DFT results

β-Si₃N₄(0001) (6.0 NH₂/nm², 6.0 NH/nm²), C atom (in C6H14O3V; bonded to 3 H and C; one of 4 alike) of the adsorbed product of the step N-H* + VO(OiPr)3 → N-VO(OiPr)2* + iPrOH, 0.67 nm⁻² coverage
functional: HSE06 ΔSCF on r2SCAN+rVV10 geometries
remark: not checked against measurements; the product may have lower forms
core-level C 1s binding-energy shift (relative to C bonded to 3 H and C in gaseous VO(OiPr)3): -1.08 eV

indium phosphide (InP), Mg–vacancy defect pair (Mg_In–V_P), in the q = 0 charge state
functional: r2SCAN
remark: such values missed their lab check, which had only other elements; one k-point can split like atoms by about 0.3 eV
initial-state P 2p binding-energy shift from the perfect crystal (one atom 4.4 Å from the defect's centre): 0.21 eV
initial-state In 3d binding-energy shift from the perfect crystal (mean over 3 atoms 5.1 Å from the defect's centre): -0.06 eV
initial-state P 2p binding-energy shift from the perfect crystal (mean over 2 atoms 5.3 Å from the defect's centre): -0.02 eV
initial-state P 2p binding-energy shift from the perfect crystal (one atom 5.4 Å from the defect's centre): 0.22 eV